First-principles data

r2SCAN meta-GGA predicts that Sr2Y3Sn4 (P2_1/c, #14) has a B0 of 52 GPa.

r2SCAN meta-GGA predicts that NbWRhIr (I-4m2, #119) has a reflectance at 450 nm of 61 %, a reflectance at 550 nm of 62 %, a reflectance at 633 nm of 58 % and a reflectance at 650 nm of 57 %.

r2SCAN meta-GGA predicts that Zr2Zn3 (P4/mbm, #127) has a B0 of 113 GPa.

r2SCAN meta-GGA gives Ag3Zn2 (C2/c, #15) a 400–700 nm absorption cross section per volume of a sphere in water in the small-particle limit of 21 μm²/μm³ and a 700–1350 nm absorption cross section per volume of a sphere in water in the small-particle limit of 1.5 μm²/μm³.